DFT results

[HSE06@PBE] Ba2SnGeSe4, sheet, on the lattice of Ba2SnGeS4 (remark: doubtful): electron affinity = 2.46 eV